{"compound": "Mg3MoO6", "space_group": "R-3", "method": "derived from HSE06, and from the study of self-trapping (r2SCAN, with the carrier's self-interaction removed), with any spin-orbit correction", "calculated bandgap with any SOC correction, minus the depth of the electron polaron level [eV]": 2.16}